Simulation summary

Compound & Method & Hf-I distance (reacting bond in the first reactant) [Å] & Hf-I Mayer bond order (reacting bond in the first reactant) & Hirshfeld charge on the Hf in the first reactant [e] & Si-H distance (reacting bond in the second reactant) [Å] & Si-H Mayer bond order (reacting bond in the second reactant) & Hirshfeld charge on the Si in the second reactant [e] \\
\hline
the gas-phase ligand exchange HfI4 + SiH2Cl2 → HfHI3 + SiHCl2I & ωB97X-D3(BJ) & 2.64 & 1.26 & 0.39 & 1.47 & 0.94 & 0.35 \\